According to r2SCAN shifted to the HSE06 gap, Li2CaPaF8 (space group I-4) has an E_onset (direct absorption, α = 1/μm) of 4.02 eV, a calculated blueshift of the absorption onset from the bandgap of 0.65 eV, an E_onset (direct absorption, α = 10/μm) of 5.98 eV, a coefficient of direct absorption for 589 nm light of 0.00 per μm and a maximum theoretical PV efficiency for a 0.5-micrometer-thick absorber (direct absorption only) of 0.2 %.
According to r2SCAN shifted to the HSE06 gap, TaO(AsO4) (space group Pnma) has an E_onset (direct absorption, α = 1/μm) of 4.79 eV, a calculated blueshift of the absorption onset from the bandgap of 0.04 eV, an E_onset (direct absorption, α = 10/μm) of 5.67 eV, a coefficient of direct absorption for 589 nm light of 0.00 per μm and a maximum theoretical PV efficiency for a 0.5-micrometer-thick absorber (direct absorption only) of 0.0 %.